Relaxed structures from a DFT study of Cr on Si's site at the 30° Shockley partial in Si (Fd-3m)

They can include metastable forms and reference structures, such as a clean host or a free molecule. Learned potentials proposed many of the starting structures, and made any amorphous part.

The defect in the dipole's cell (CrSi575, net moment 2 μB), relaxed in r2SCAN:
576
Lattice="20.5541 -18.8822 0.9265 19.5229 18.8822 -0.7957 0 0 15.3992" pbc="T T T"
Si 11.992 9.032 -0.318
Si 27.572 9.813 -0.256
Si 25.389 6.664 -0.166
Si 25.366 9.014 -0.18
Si 14.232 9.815 -0.202
Si 14.256 12.184 -0.181
Si 16.55 3.533 -0.083
Si 23.235 3.528 -0.06
Si 16.5 5.89 -0.149
Si 23.177 5.88 -0.12
Si 18.726 6.667 -0.12
Si 18.707 9.024 -0.137
Si 20.931 9.805 -0.132
Si 20.94 12.162 -0.104
Si 23.16 12.946 -0.13
Si 16.5 12.955 -0.115
Si 23.194 15.303 -0.065
Si 21.024 2.74 -0.04
Si 16.558 15.314 -0.042
Si 18.801 16.106 -0.017
Si 12.378 -0.413 0.14
Si 18.912 -0.398 0.083
Si 14.55 0.389 0.068
Si 21.117 0.386 0.064
Si 12.422 -2.781 0.266
Si 25.759 -2.745 0.254
Si 28.088 -6.658 0.403
Si 10.289 -6.039 0.436
Si 10.284 -3.73 0.436
Si 30.326 -3.439 0.444
Si 30.322 -5.832 0.504
Si 8.05 -6.736 0.56
Si 5.878 -2.776 0.672
Si 32.59 -2.697 0.828
Si 5.952 -0.394 0.849
Si 3.787 0.408 0.94
Si 39.549 -0.408 1.067
Si 37.358 0.399 1.118
Si 4.066 2.763 1.161
Si 6.334 3.529 1.242
Si 32.798 -0.346 1.289
Si 6.378 5.894 1.318
Si 33.186 3.613 1.384
Si 30.997 2.891 1.496
Si 33.146 5.95 1.471
Si 8.627 6.649 1.518
Si 28.722 6.684 1.631
Si 28.696 9.03 1.638
Si 10.876 9.844 1.579
Si 9.185 -0.627 1.717
Si 10.95 2.693 1.68
Si 13.136 5.881 1.681
Si 26.517 5.889 1.746
Si 15.356 9.033 1.737
Si 13.174 3.517 1.763
Si 26.584 3.539 1.811
Si 19.844 5.88 1.813
Si 15.367 6.67 1.759
Si 22.062 6.661 1.804
Si 22.039 9.014 1.79
Si 17.59 9.81 1.785
Si 24.256 9.795 1.753
Si 24.255 12.144 1.777
Si 17.606 12.17 1.813
Si 19.837 12.953 1.83
Si 24.477 0.387 1.943
Si 17.68 2.744 1.865
Si 24.372 2.743 1.862
Si 19.899 3.525 1.872
Si 19.887 15.31 1.901
Si 22.113 16.105 1.883
Si 15.595 -0.401 2.042
Si 22.271 -0.401 1.979
Si 28.82 -0.367 1.955
Si 11.245 0.367 2.037
Si 17.8 0.391 2.005
Si 17.968 -16.115 2.091
Si 20.194 -15.319 2.076
Si 20.242 -12.962 2.148
Si 20.177 -3.535 2.113
Si 15.724 -2.755 2.128
Si 22.394 -2.754 2.119
Si 15.831 -12.154 2.196
Si 22.472 -12.179 2.166
Si 15.826 -9.806 2.225
Si 22.488 -9.819 2.195
Si 18.041 -9.025 2.19
Si 24.721 -9.04 2.243
Si 18.016 -6.672 2.178
Si 24.709 -6.677 2.222
Si 13.57 -5.91 2.242
Si 20.233 -5.89 2.169
Si 13.526 -3.556 2.192
Si 26.903 -3.523 2.221
Si 11.389 -9.073 2.348
Si 26.941 -5.887 2.3
Si 9.17 -2.887 2.328
Si 29.128 -2.694 2.302
Si 30.857 0.682 2.266
Si 29.201 -9.85 2.402
Si 11.376 -6.734 2.37
Si 31.449 -6.654 2.462
Si 6.944 -5.962 2.502
Si 6.962 -3.622 2.546
Si 33.695 -5.893 2.659
Si 33.738 -3.525 2.734
Si 7.256 0.364 2.697
Si 36.01 -2.77 2.815
Si 2.716 -0.408 2.859
Si 0.525 0.399 2.91
Si 36.282 -0.416 3.036
Si 34.117 0.39 3.129
Si 7.479 2.705 3.15
Si 34.2 2.766 3.296
Si 32.02 6.689 3.415
Si 9.748 3.433 3.536
Cr 29.878 3.51 3.523
Si 9.754 5.826 3.477
Si 29.805 5.907 3.548
Si 11.993 9.033 3.532
Si 11.988 6.651 3.578
Si 14.23 9.82 3.649
Si 27.587 9.799 3.584
Si 14.318 2.736 3.729
Si 16.494 5.885 3.701
Si 23.186 5.879 3.726
Si 18.721 6.665 3.729
Si 25.398 6.666 3.676
Si 18.706 9.023 3.712
Si 25.372 9.017 3.666
Si 20.931 9.806 3.717
Si 14.25 12.191 3.672
Si 20.945 12.163 3.743
Si 23.168 12.948 3.717
Si 16.494 12.957 3.74
Si 27.653 0.363 3.85
Si 21.031 2.74 3.803
Si 27.621 2.713 3.765
Si 16.543 3.527 3.768
Si 23.242 3.525 3.78
Si 16.545 15.317 3.816
Si 23.215 15.306 3.779
Si 18.786 16.107 3.839
Si 18.954 -0.397 3.921
Si 25.491 -0.432 3.92
Si 14.437 0.385 3.949
Si 21.159 0.387 3.901
Si 21.279 -16.116 3.993
Si 16.885 -15.312 4.041
Si 23.521 -15.322 4.02
Si 19.055 -2.751 4.028
Si 12.225 -0.431 4.047
Si 16.918 -12.956 4.107
Si 23.578 -12.963 4.094
Si 19.138 -12.173 4.082
Si 19.145 -9.817 4.112
Si 21.368 -9.037 4.117
Si 21.346 -6.682 4.103
Si 16.901 -5.895 4.104
Si 23.57 -5.908 4.132
Si 23.514 -3.555 4.067
Si 16.847 -3.542 4.052
Si 12.414 -2.777 4.122
Si 25.731 -2.769 4.11
Si 25.82 -12.187 4.16
Si 12.507 -9.854 4.239
Si 25.845 -9.82 4.182
Si 14.711 -9.038 4.161
Si 14.691 -6.687 4.154
Si 28.084 -9.038 4.299
Si 28.091 -6.658 4.252
Si 10.245 -5.92 4.291
Si 30.329 -5.837 4.349
Si 10.225 -3.559 4.299
Si 30.341 -3.448 4.287
Si 8.048 -6.735 4.407
Si 5.918 -2.795 4.513
Si 6.132 -0.432 4.636
Si 32.618 -2.717 4.654
Si 3.924 0.39 4.744
Si 30.896 0.674 4.738
Si 32.951 -0.376 5.018
Si 39.489 -0.407 4.955
Si 37.296 0.398 5.019
Si 4.086 2.755 5
Si 6.348 3.519 5.076
Si 33.141 3.628 5.239
Si 6.387 5.888 5.159
Si 33.142 5.961 5.32
Si 8.632 6.647 5.363
Si 10.875 9.846 5.429
Si 10.923 2.68 5.545
Si 30.959 2.873 5.523
Si 13.127 5.87 5.534
Si 28.709 6.687 5.489
Si 28.692 9.031 5.498
Si 13.159 3.502 5.616
Si 26.504 5.89 5.598
Si 15.361 6.663 5.609
Si 22.063 6.661 5.649
Si 15.355 9.028 5.584
Si 22.038 9.014 5.637
Si 17.589 9.806 5.633
Si 24.255 9.793 5.6
Si 24.251 12.142 5.629
Si 28.965 -0.354 5.695
Si 17.685 2.745 5.71
Si 24.331 2.74 5.726
Si 19.902 3.526 5.717
Si 26.526 3.54 5.662
Si 19.846 5.881 5.66
Si 17.61 12.166 5.658
Si 19.841 12.951 5.675
Si 19.894 15.309 5.742
Si 22.123 16.106 5.723
Si 15.63 -0.402 5.847
Si 17.826 0.392 5.826
Si 24.435 0.385 5.841
Si 20.185 -15.318 5.932
Si 22.24 -0.405 5.861
Si 17.957 -16.115 5.951
Si 20.238 -12.961 6.001
Si 15.83 -12.152 6.048
Si 22.468 -12.174 6.019
Si 22.488 -9.815 6.046
Si 18.039 -9.025 6.042
Si 18.013 -6.673 6.033
Si 20.229 -5.893 6.022
Si 13.532 -3.56 6.04
Si 20.172 -3.539 5.967
Si 15.729 -2.756 5.969
Si 22.387 -2.758 5.973
Si 11.089 0.347 5.987
Si 15.824 -9.805 6.077
Si 24.722 -9.034 6.095
Si 24.715 -6.671 6.072
Si 13.574 -5.914 6.083
Si 26.95 -5.879 6.149
Si 26.917 -3.511 6.068
Si 29.155 -2.684 6.135
Si 11.388 -9.081 6.167
Si 11.379 -6.742 6.169
Si 29.202 -9.851 6.251
Si 31.445 -6.653 6.316
Si 9.143 -2.877 6.304
Si 6.938 -5.964 6.353
Si 6.944 -3.627 6.424
Si 33.689 -5.888 6.516
Si 33.727 -3.517 6.597
Si 35.992 -2.761 6.675
Si 2.777 -0.407 6.655
Si 0.584 0.398 6.719
Si 7.091 0.393 6.65
Si 36.143 -0.396 6.927
Si 9.141 -0.624 6.96
Si 33.933 0.429 7.032
Si 7.451 2.723 7.019
Si 34.162 2.788 7.154
Si 9.747 5.831 7.33
Si 32.03 6.717 7.271
Si 9.734 3.442 7.392
Si 29.828 3.572 7.447
Si 29.825 5.923 7.397
Si 11.985 6.652 7.429
Si 11.993 9.032 7.381
Si 27.571 9.813 7.427
Si 16.499 5.89 7.549
Si 25.384 6.666 7.525
Si 25.364 9.015 7.516
Si 14.232 9.815 7.496
Si 14.257 12.184 7.516
Si 27.839 0.418 7.641
Si 14.331 2.736 7.575
Si 27.648 2.762 7.576
Si 16.551 3.533 7.616
Si 23.216 3.528 7.64
Si 23.173 5.88 7.578
Si 18.726 6.667 7.578
Si 18.707 9.024 7.562
Si 20.931 9.805 7.566
Si 20.939 12.162 7.594
Si 23.159 12.946 7.568
Si 16.5 12.955 7.583
Si 23.194 15.303 7.633
Si 25.628 -0.397 7.739
Si 21.011 2.739 7.66
Si 16.558 15.314 7.656
Si 18.801 16.106 7.681
Si 21.292 -16.116 7.835
Si 12.379 -0.413 7.839
Si 18.91 -0.399 7.784
Si 14.55 0.389 7.767
Si 21.113 0.385 7.766
Si 16.867 -15.315 7.895
Si 23.532 -15.324 7.859
Si 23.584 -12.965 7.937
Si 19.135 -12.173 7.934
Si 16.838 -3.538 7.905
Si 23.53 -3.537 7.915
Si 19.046 -2.752 7.88
Si 16.913 -12.958 7.96
Si 25.826 -12.194 8.004
Si 19.147 -9.816 7.962
Si 25.846 -9.824 8.03
Si 14.707 -9.033 8.013
Si 21.371 -9.033 7.968
Si 14.681 -6.684 8.007
Si 21.354 -6.675 7.952
Si 16.892 -5.892 7.956
Si 23.58 -5.894 7.981
Si 12.421 -2.781 7.964
Si 25.756 -2.747 7.955
Si 12.494 -9.82 8.092
Si 28.085 -9.04 8.148
Si 28.088 -6.659 8.103
Si 10.289 -6.041 8.131
Si 10.284 -3.731 8.133
Si 30.327 -3.44 8.144
Si 30.323 -5.832 8.203
Si 8.05 -6.736 8.251
Si 5.878 -2.776 8.369
Si 32.598 -2.71 8.526
Si 5.952 -0.394 8.547
Si 3.787 0.408 8.639
Si 39.548 -0.407 8.763
Si 37.356 0.399 8.813
Si 4.069 2.762 8.859
Si 6.336 3.529 8.941
Si 32.818 -0.368 8.977
Si 6.379 5.894 9.017
Si 33.117 3.613 9.122
Si 33.136 5.95 9.176
Si 8.628 6.649 9.217
Si 28.696 6.729 9.315
Si 28.685 9.063 9.334
Si 10.876 9.843 9.278
Si 9.185 -0.627 9.415
Si 10.951 2.693 9.38
Si 30.911 2.878 9.38
Si 13.136 5.881 9.38
Si 26.504 5.897 9.442
Si 15.356 9.034 9.436
Si 13.174 3.517 9.462
Si 26.541 3.544 9.503
Si 19.842 5.881 9.513
Si 15.367 6.671 9.459
Si 22.06 6.663 9.503
Si 22.038 9.016 9.488
Si 17.59 9.81 9.484
Si 24.255 9.796 9.451
Si 24.255 12.145 9.475
Si 17.606 12.17 9.512
Si 19.837 12.952 9.529
Si 28.826 -0.377 9.647
Si 24.474 0.391 9.646
Si 17.676 2.744 9.566
Si 24.344 2.744 9.562
Si 19.892 3.526 9.574
Si 19.887 15.309 9.599
Si 22.113 16.104 9.583
Si 15.595 -0.4 9.742
Si 22.27 -0.401 9.681
Si 11.245 0.366 9.736
Si 17.799 0.392 9.706
Si 17.969 -16.116 9.79
Si 20.195 -15.32 9.774
Si 20.243 -12.962 9.847
Si 20.177 -3.536 9.813
Si 15.724 -2.754 9.828
Si 22.394 -2.754 9.819
Si 15.825 -12.156 9.9
Si 22.473 -12.179 9.865
Si 15.823 -9.807 9.927
Si 22.488 -9.819 9.895
Si 18.039 -9.026 9.89
Si 24.72 -9.04 9.943
Si 18.015 -6.673 9.878
Si 24.709 -6.678 9.922
Si 13.57 -5.906 9.941
Si 20.233 -5.89 9.869
Si 13.526 -3.553 9.891
Si 26.901 -3.526 9.921
Si 11.387 -9.064 10.046
Si 26.94 -5.889 10.001
Si 9.17 -2.888 10.025
Si 29.125 -2.703 10.001
Si 30.887 0.613 9.963
Si 29.202 -9.851 10.102
Si 11.375 -6.727 10.069
Si 31.45 -6.655 10.162
Si 6.943 -5.961 10.196
Si 6.961 -3.622 10.243
Si 33.699 -5.901 10.359
Si 33.744 -3.536 10.434
Si 7.256 0.363 10.396
Si 36.013 -2.772 10.515
Si 2.716 -0.408 10.557
Si 0.525 0.398 10.608
Si 36.289 -0.417 10.734
Si 34.125 0.386 10.825
Si 7.479 2.704 10.85
Si 34.206 2.767 10.994
Si 32.03 6.72 11.12
Si 9.749 3.433 11.236
Si 29.787 3.729 11.244
Si 9.754 5.825 11.177
Si 29.789 6.035 11.245
Si 11.993 9.033 11.232
Si 11.988 6.651 11.278
Si 27.579 9.817 11.285
Si 14.317 2.737 11.43
Si 27.653 2.771 11.424
Si 16.494 5.886 11.401
Si 23.182 5.882 11.427
Si 18.722 6.666 11.43
Si 25.393 6.673 11.376
Si 18.707 9.024 11.412
Si 25.368 9.023 11.367
Si 14.23 9.818 11.35
Si 20.932 9.806 11.417
Si 14.251 12.189 11.374
Si 20.946 12.163 11.443
Si 23.169 12.948 11.417
Si 16.495 12.956 11.44
Si 27.696 0.403 11.545
Si 21.024 2.742 11.506
Si 16.542 3.528 11.47
Si 23.232 3.529 11.484
Si 16.547 15.315 11.516
Si 23.216 15.306 11.479
Si 18.788 16.105 11.539
Si 18.954 -0.395 11.621
Si 25.523 -0.398 11.618
Si 14.437 0.386 11.649
Si 21.159 0.389 11.603
Si 21.286 -16.117 11.688
Si 16.89 -15.312 11.737
Si 23.525 -15.322 11.717
Si 19.056 -2.749 11.728
Si 12.225 -0.429 11.746
Si 16.922 -12.956 11.806
Si 23.579 -12.963 11.793
Si 19.141 -12.171 11.781
Si 19.147 -9.814 11.811
Si 21.371 -9.033 11.817
Si 21.351 -6.676 11.803
Si 16.903 -5.891 11.804
Si 23.576 -5.897 11.832
Si 16.848 -3.539 11.752
Si 23.524 -3.541 11.767
Si 12.414 -2.775 11.822
Si 25.744 -2.745 11.808
Si 25.821 -12.187 11.859
Si 12.51 -9.832 11.941
Si 25.845 -9.82 11.882
Si 14.715 -9.028 11.861
Si 14.693 -6.679 11.854
Si 28.085 -9.039 11.999
Si 28.093 -6.659 11.952
Si 10.244 -5.916 11.991
Si 30.331 -5.838 12.049
Si 10.224 -3.555 11.999
Si 30.344 -3.45 11.987
Si 8.044 -6.722 12.107
Si 5.919 -2.797 12.213
Si 6.132 -0.434 12.335
Si 32.628 -2.729 12.355
Si 3.924 0.389 12.443
Si 30.934 0.61 12.416
Si 32.987 -0.399 12.725
Si 39.492 -0.408 12.655
Si 37.299 0.396 12.719
Si 4.086 2.754 12.7
Si 6.348 3.518 12.775
Si 33.142 3.618 12.938
Si 6.387 5.887 12.859
Si 30.941 2.867 13.044
Si 33.145 5.954 13.018
Si 8.632 6.647 13.063
Si 10.875 9.845 13.129
Si 10.922 2.68 13.245
Si 13.127 5.87 13.234
Si 28.696 6.732 13.204
Si 28.687 9.065 13.203
Si 13.158 3.502 13.317
Si 26.543 3.547 13.349
Si 26.502 5.9 13.299
Si 15.361 6.663 13.31
Si 15.355 9.027 13.285
Si 22.039 9.014 13.339
Si 17.589 9.806 13.333
Si 24.255 9.794 13.304
Si 24.25 12.142 13.331
Si 28.987 -0.357 13.397
Si 17.685 2.746 13.412
Si 24.345 2.746 13.417
Si 19.902 3.527 13.421
Si 19.846 5.882 13.361
Si 22.064 6.662 13.352
Si 17.61 12.165 13.359
Si 19.841 12.951 13.376
Si 19.895 15.309 13.443
Si 22.123 16.105 13.423
Si 15.63 -0.4 13.546
Si 17.826 0.393 13.526
Si 24.443 0.392 13.539
Si 17.975 -16.118 13.638
Si 20.198 -15.318 13.625
Si 22.247 -0.401 13.559
Si 20.242 -12.96 13.698
Si 15.832 -12.153 13.744
Si 22.47 -12.173 13.717
Si 22.489 -9.813 13.745
Si 18.041 -9.024 13.741
Si 18.014 -6.672 13.732
Si 20.231 -5.89 13.721
Si 13.533 -3.556 13.74
Si 20.175 -3.536 13.666
Si 15.73 -2.754 13.669
Si 22.391 -2.754 13.672
Si 11.088 0.347 13.687
Si 15.826 -9.805 13.776
Si 24.723 -9.033 13.794
Si 24.716 -6.67 13.771
Si 13.576 -5.908 13.783
Si 26.95 -5.878 13.847
Si 26.917 -3.51 13.765
Si 29.153 -2.689 13.835
Si 11.389 -9.068 13.872
Si 11.379 -6.732 13.871
Si 29.203 -9.852 13.95
Si 31.445 -6.653 14.017
Si 9.143 -2.876 14.005
Si 6.937 -5.964 14.058
Si 6.943 -3.626 14.127
Si 33.689 -5.89 14.22
Si 33.727 -3.52 14.303
Si 35.993 -2.763 14.375
Si 2.777 -0.407 14.355
Si 0.584 0.397 14.42
Si 7.09 0.392 14.35
Si 36.152 -0.4 14.633
Si 9.141 -0.624 14.661
Si 33.944 0.423 14.742
Si 7.449 2.723 14.72
Si 34.206 2.781 14.824
Si 29.847 3.565 15.018
Si 9.746 5.831 15.031
Si 32.035 6.716 14.966
Si 9.733 3.442 15.092
Si 29.831 5.918 15.078
Si 11.984 6.652 15.129
Si 27.852 0.421 15.337
Si 14.331 2.736 15.275
Si 27.669 2.766 15.263
Si 25.638 -0.395 15.435
Si 21.293 -16.116 15.535
Si 16.896 -15.314 15.578
Si 23.533 -15.325 15.559
Si 23.584 -12.965 15.637
Si 19.139 -12.171 15.631
Si 16.839 -3.537 15.604
Si 23.532 -3.535 15.614
Si 19.047 -2.751 15.579
Si 16.919 -12.957 15.654
Si 25.826 -12.194 15.704
Si 19.149 -9.815 15.661
Si 25.847 -9.824 15.729
Si 14.709 -9.033 15.712
Si 21.373 -9.031 15.667
Si 14.683 -6.683 15.706
Si 21.356 -6.674 15.652
Si 16.893 -5.891 15.655
Si 23.582 -5.892 15.68
Si 12.496 -9.821 15.791
Si 28.085 -9.04 15.847
